Formula; Case; Method; Remark; Result
clean Ru(0001); "reaction [C6H5O]* + Hf(NMe2)4 → NMe2* + [C6H5O]Hf(NMe2)3* (Hf(NMe2)4 = tetrakis(dimethylamido)hafnium) at a full inhibitor layer of phenol (bound by phenol → C6H5O* + ½ H2; 2.5 per nm²), 1.57 nm² surface unit cell, gas-phase pressure of 10 Pa"; transition-state theory on r²SCAN+rVV10; "not checked against measurements; an unconfirmed saddle; with estimated vibrations"; "lg(A/s⁻¹) for the forward reaction of the adsorbed reactant, T = 250 °C 8.6; log10 of the forward rate constant from the adsorbed state (s⁻¹) at 250 °C -5.1"
clean W(110); "reaction [C4H9S]* + Al(iBu)3 → iBu* + [C4H9S]Al(iBu)2 (Al(iBu)3 = triisobutylaluminium) at a full inhibitor layer of butanethiol (bound by BuSH → C4H9S* + ½ H2; 6.1 per nm²), less one molecule per cell,, 1.48 nm² surface unit cell, gas-phase pressure of 10 Pa"; transition-state theory on r²SCAN+rVV10; "not checked against measurements; from a constrained structure, not a true saddle; the reference layer relaxed to a lower form; with estimated vibrations"; "lg(A/s⁻¹) for the forward reaction of the adsorbed reactant, T = 250 °C 11.8; log10 of the forward rate constant from the adsorbed state (s⁻¹) at 250 °C -28.5"
bare Cu(100); "reaction Hf(NMe2)4 → C8H23HfN4* + H* (by C-H scission; Hf(NMe2)4 = tetrakis(dimethylamido)hafnium) at a full inhibitor layer of butanethiol (bound by BuSH → C4H9S* + ½ H2; 5.9 per nm²), 1.01 nm² cell, gas at 10 Pa"; transition-state theory on r²SCAN+rVV10; "not checked against measurements; a surface atom is drawn up, over an unknown barrier; from a constrained structure, not a true saddle; with estimated vibrations"; "lg(A/s⁻¹) for the forward reaction of the adsorbed reactant, T = 250 °C 9.9; log10 of the forward rate constant from the adsorbed state (s⁻¹) at 250 °C -31.2"
non-crystalline SiO2 with 4.1 surface OH groups per square nanometer; "reaction O-[C3H9Si]* + Y(MeCp)3 → O-Y(MeCp)2* + [C3H9Si]MeCp (Y(MeCp)3 = tris(methylcyclopentadienyl)yttrium) at a full inhibitor layer of (dimethylamino)trimethylsilane (bound by SiMe3(NMe2) + H* → SiC3H9* + C2H7N; 2.8 per nm²), 1.45 nm² surface unit cell, gas-phase pressure of 10 Pa"; transition-state theory on r²SCAN+rVV10; "not checked against measurements; a higher saddle may lie on the way; one patch of a glass that a learned potential made; the slab has a lower form; with estimated vibrations"; "lg(A/s⁻¹) for the forward reaction of the adsorbed reactant, T = 250 °C 11.6; log10 of the forward rate constant from the adsorbed state (s⁻¹) at 250 °C -22.9"
pristine (100) surface of TiN; "reaction Mo(CO)6 → Mo(CO)5* + CO* at a full inhibitor layer of thiophene (bound by thiophene → C4H3S* + ½ H2; 3.9 per nm²), 1.78 nm² surface unit cell, gas-phase pressure of 10 Pa"; transition-state theory on r²SCAN+rVV10; "not checked against measurements; from a constrained structure, not a true saddle; its electronic state is in doubt; the inhibitors move aside, over an unknown barrier; with estimated vibrations"; "lg(A/s⁻¹) for the forward reaction of the adsorbed reactant, T = 250 °C 10.6; log10 of the forward rate constant from the adsorbed state (s⁻¹) at 250 °C -14.3"
non-crystalline HfO2 with 6.7 surface OH groups per square nanometer; "reaction GaCl3 → GaCl2* + Cl* at a full inhibitor layer of aniline (bound by aniline + OH* → C6H6N* + H2O; 4.2 per nm²), 1.19 nm² surface unit cell, gas-phase pressure of 10 Pa"; transition-state theory on r²SCAN+rVV10; "not checked against measurements; from a constrained structure, not a true saddle; one patch of a glass that a learned potential made; the constraint may raise the top; with estimated vibrations"; "lg(A/s⁻¹) for the forward reaction of the adsorbed reactant, T = 250 °C 13.1; log10 of the forward rate constant from the adsorbed state (s⁻¹) at 250 °C 2.7"
a-Si3N4 slab terminated by NH2 (4.3 nm⁻²) and NH (4.3 nm⁻²); "reaction [C9H21NO3Si]H* + Ru(EtCp)2 → [C9H21NO3Si]Ru(EtCp)* + EtCpH (Ru(EtCp)2 = bis(ethylcyclopentadienyl)ruthenium) at a full inhibitor layer of (3-aminopropyl)triethoxysilane (bound by APTES → SiC9H22NO3* + H*; 1.7 per nm²), less one molecule per cell,, 1.16 nm² surface unit cell, gas-phase pressure of 10 Pa"; transition-state theory on r²SCAN+rVV10; "not checked against measurements; its edge-sharing tetrahedra may be unusually reactive; one patch of a glass that a learned potential made; the slab has a lower form; with estimated vibrations"; "lg(A/s⁻¹) for the forward reaction of the adsorbed reactant, T = 250 °C 12.9; log10 of the forward rate constant from the adsorbed state (s⁻¹) at 250 °C -17.9"
native oxide of Co metal (wurtzite CoO(0001) model, 5.7 bridging OH groups per nm²); "reaction O-[C6H11]* + MoCl5 → O-MoCl4* + [C6H11]Cl* at a full inhibitor layer of 3-hexyne (bound by hexyne + H* → C6H11*; 2.8 per nm²), 1.40 nm² surface unit cell, gas-phase pressure of 10 Pa"; transition-state theory on r²SCAN+rVV10; "not checked against measurements; a higher saddle may lie on the way; an unconfirmed saddle; other bonds change too; the adsorbed precursor is ionized, so this holds only at about one per cell; with estimated vibrations"; "lg(A/s⁻¹) for the forward reaction of the adsorbed reactant, T = 400 °C 12.1; log10 of the forward rate constant from the adsorbed state (s⁻¹) at 400 °C -8.4"